compound & space group & theory & incompressibility [GPa] & experiment \\
\hline
La3InTe6 & P21212 & r2SCAN+rVV10 & 49 & - \\
Ag$_2$CuGaO$_4$ & P2/m, #10 & r2SCAN+U & 155 & - \\
sillenite Bi$_{12}$GeO$_{20}$ & - & DFT-r2SCAN & 62 & bulk modulus 63.3 GPa \\
Cr3(P2O7)2 & P-1 & r2SCAN+U & 90 & - \\
BiScS$_3$ & P2$_1$/m, #11 & r2SCAN+D4 & 35 & - \\
Bi$_4$Ir$_6$O$_{19}$ & I23, #197 & DFT-r2SCAN & 120 & - \\
A-site-ordered perovskite Cu$_3$Fe$_4$NdO$_{12}$ & - & r2SCAN+U & 208 & - \\
Zr$_6$N$_5$ & C2/m, #12 & DFT-r2SCAN & 227 & - \\